DFT results

the reaction N2H4* + Cl* → NH2NH* + HCl* on Mo(110) precovered with 8.9 Cl per nm², 1.12 nm² cell / rev-vdW-DF2 (remark: not checked against measurements; the layer rearranges into a higher form than its reference, and a lower one may exist) / energy of reaction with all species adsorbed separately: 0.13 eV
CH2CCH2* dissociation to CH2CCH* + H* at the (0001) surface of ruthenium / optB88-vdW//rev-vdW-DF2 (remark: not checked against measurements) / energy of reaction with all species adsorbed separately: -0.38 eV